{"formula": "ordered Ge0.1875Si0.8125", "sg": "P1", "case": "Kr_{i}", "xc": "r²SCAN", "interstitial krypton binding energy [eV]": -7.93, "relaxation volume of one Kr interstitial [Å³]": 33.6, "Kr-induced change in net cell magnetic moment (one atom added) [Bohr magnetons]": 0.00}